Computed values

* tetragonal Ba₃ZrTa₂O₉ in P4/mmm, neutral V_Ba (site 1 of 2), 30-atom cell: DFT (r2SCAN) density of states N(E) averaged over approximately E_F ± 0.4 eV 0.172 states/eV per atom
* Ti5Sn4 in P63/mcm: r2SCAN+SOC density of states N(E) averaged over approximately E_F ± 0.4 eV 0.714 states/eV per atom
* LaYNi2Ge4 in C2, As substituting for Ge (site 1 of 4), 1 in 16: hybrid DFT (HSE06) density of states N(E) averaged over approximately E_F ± 0.4 eV 0.319 states/eV per atom
* monoclinic Pd₂Au₁₆In₉ in Cm, middle pair: DFT (PBEsol) density of states N(E) averaged over approximately E_F ± 0.4 eV 0.326 states/eV per atom
* Ni2VS4 in Imma, In substituting for Ni (4-fold site), 1 in 8: DFT (LDA) density of states N(E) averaged over approximately E_F ± 0.4 eV 0.591 states/eV per atom, net spin magnetic moment per cell 0.001 μ_B, largest on-site spin moment 0.003 μ_B
* hexagonal Sc₂HfB₆ in P6/mmm, neutral V_Sc, 27-atom cell: r2SCAN+SOC density of states N(E) averaged over approximately E_F ± 0.4 eV 0.218 states/eV per atom
* orthorhombic Ti₂AgCuAl₂ in Amm2, neutral V_Ag (12-fold site), 36-atom cell: HISS density of states N(E) averaged over approximately E_F ± 0.4 eV 0.332 states/eV per atom, spin polarization ratio near the Fermi energy 0.89 %, net spin magnetic moment per cell 19.75 μ_B, largest on-site spin moment 1.555 μ_B
* triclinic HfZrVTe₄Se₂ in P1: rVV10 density of states N(E) averaged over approximately E_F ± 0.4 eV 0.524 states/eV per atom, spin polarization ratio near the Fermi energy 53.83 %, largest on-site spin moment 1.557 μ_B, mixing enthalpy with respect to R3 HfZrVTe₆ and R3 HfZrVSe₆ 7.057 meV per atom